We ran r2SCAN meta-GGA on CuAg2Mg (100) (I-4m2, tetragonal) (5.9 Å thick film) and found that its density of states within about 0.2 eV of the Fermi energy is 0.364 states/eV per atom.
When a (100)-oriented film of CuIr2Nb (film thickness ca. 8 Å, Miller indices {110} in the underlying tetragonal lattice, Ag substitution at the outermost Cu positions) is calculated with TM, the density of states within about 0.2 eV of the Fermi energy is 0.813 states/eV per atom.
When a 2D form of Hf3Se2 (I4/mmm, tetragonal) (1-layer-thick film) is calculated with r²SCAN+D3(BJ) (remark: doubtful: the average over energy may be far from the value at the Fermi level itself, and can even change the other way), the density of states within about 0.2 eV of the Fermi energy is 0.270 states/eV per atom.
We ran r²SCAN+SOC on Zn6AuPt2 (010) (C2/m, monoclinic) (7.6 Å thick film) and found that its density of states within about 0.2 eV of the Fermi energy is 0.305 states/eV per atom.
When a (110)-oriented film of InZnY2 (thickness of about 8 Å, with substitution of the outermost In by Cd) is calculated with vdW-DF3-opt2 (remark: doubtful), the density of states within about 0.2 eV of the Fermi energy is 1.001 states/eV per atom.
When MoW4Nb (100) (C2/m, monoclinic) (11.7 Å thick film) is calculated with HSE06 hybrid DFT, the density of states within about 0.2 eV of the Fermi energy is 0.468 states/eV per atom.
We ran DFT (PBEsol) on the (10-10) surface of Ca2Mg3Ir (P63/mmc) (5.1 Å film) (remark: doubtful) and found that its density of states within about 0.2 eV of the Fermi energy is 0.816 states/eV per atom.
We ran r2SCAN meta-GGA on AlCoTi (10-10) (P6_3/mmc, hexagonal) (10.8 Å thick film) and found that its density of states within about 0.2 eV of the Fermi energy is 0.457 states/eV per atom.
When the (001) surface of MgNi4As2 (P42/mnm) (7.3 Å film) is calculated with DFT (PBEsol), the density of states within about 0.2 eV of the Fermi energy is 0.913 states/eV per atom.
We ran r²SCAN+rVV10 on Ni3Cu2Ge2 (R-3m, rhombohedral) and found that its density of states within about 0.2 eV of the Fermi energy is 0.427 states/eV per atom.
We ran DFT (PBEsol) on AlAuNb (11-20) (P6_3/mmc, hexagonal) (8.8 Å thick film) and found that its density of states within about 0.2 eV of the Fermi energy is 0.738 states/eV per atom.
We ran HSE06 hybrid DFT on Mn2V6Ti (C2/m, monoclinic) and found that its density of states within about 0.2 eV of the Fermi energy is 0.642 states/eV per atom.
When NiCo3 (100) (I4/mmm, tetragonal) (7.0 Å thick film) is calculated with BLYP, the density of states within about 0.2 eV of the Fermi energy is 1.157 states/eV per atom, the spin polarisation in the vicinity of the Fermi level is -73.75 % and the largest local spin magnetic moment μ_spin is 1.822 Bohr magnetons.
We ran DFT (PBEsol) on Al2GaLa2Ge (11-20) (P-6m2, hexagonal) (4.3 Å thick film) and found that its density of states within about 0.2 eV of the Fermi energy is 1.010 states/eV per atom.
When Mn2NbZr (P4/mmm, tetragonal) is calculated with OFR2, the density of states within about 0.2 eV of the Fermi energy is 0.740 states/eV per atom, the avg. Fermi velocity vF is 4.006 10⁵ m/s, the spin polarisation in the vicinity of the Fermi level is -32.90 % and the largest local spin magnetic moment μ_spin is 0.319 Bohr magnetons.
When IrSc6As2 (P-62m, hexagonal) is calculated with r2SCAN meta-GGA, the density of states within about 0.2 eV of the Fermi energy is 1.169 states/eV per atom.